Calculations on polar o-HfO2 with 6.25% of the cations replaced by Sr and 3.12% of the O sites left vacant as compensation (in-plane cell vectors of the polar phase's (001) plane scaled by +2% biaxial strain, own orientation of lowest energy, one special quasi-random Hf30Sr2O62 cell) with r2SCAN meta-GGA (remark: not checked against measurements) yield a calculated band gap (counting any defect levels) of 4.15 eV.
Calculations on polar orthorhombic (Pca21) ZrO2 with N on 3.12% of the anion sites and H on 3.12% of the anion sites (stress-free, Zr32O60N2H2 cell, uniform polarization reversal with the polar and spacer layers swapping roles) with HSE06 on r²SCAN+rVV10 geometries yield a calculated band gap (at the transition state) of 4.87 eV.